Calculated properties

Formula, Space group, System, Theory, N(E) within ~0.4 eV of EF [states/eV per atom]
Ta7NbN4, P3m1, "O dopant on a N site (site 4 of 4), on 1 of 16 sublattice sites", HISS, 0.340
CaCu4Al7Pb, P1, middle one of the dopant pairs, HSE, 0.228